[HSE06] silicon dangling bond with two O back-bonds and one Si back-bond near the SiO₂/Si(110) interface, 1.4 Å into the amorphous SiO2 from interface 1, total charge 0, reaction: Si-H + HCl → Si-Cl + H2 (remark: one path at one site in one model; not checked against measurements): initial-state energy relative to the isolated neutral passivated site and gas-phase HCl = 0.53 eV, energy of the transition state with respect to a lone neutral passivated site and a free HCl molecule = 1.86 eV, reaction energy from isolated reactants to isolated products = -0.22 eV
[HSE06] As dangling bond backed by one As atom, one Ga atom and one In atom near the Al₂O₃ interface with the As-terminated (001) face of In₀.₅Ga₀.₅As, 1.3 Å into the In0.5Ga0.5As from interface 1, the upper As-terminated (001) face of In0.5Ga0.5As against Al2O3, total charge 0, reaction: among the atoms of As-H + HCl, a step that breaks As-H and As-H and forms H-H (remark: one path at one site in one model; not checked against measurements): initial-state energy relative to the isolated neutral passivated site and gas-phase HCl = -0.63 eV, EFS relative to isolated neutral passivated site + HCl(g) = 0.27 eV